Computed values

- CaBeTiPb2 (1 0 0) surface (No. 129), 6.7 Å thick: SevenNet-0 (machine-learned potential) surface energy 0.55 J/m2